First-principles data

1. initially bare W(110), then modified (added O: 7.1 per nm²), recoil ejection of O from the surface, kick along the outward normal to the O atom, which has 3 O-W bonds to the surface and is outermost, 0.85 nm² cell at 0 K: r2SCAN mean length of its O-W bonds to the surface (before the kick) 2.06 Å, Bader charge on the kicked O atom before the kick -1.04 e, pre-recoil average Bader net charge of the tungsten atoms bonded to it 0.49 e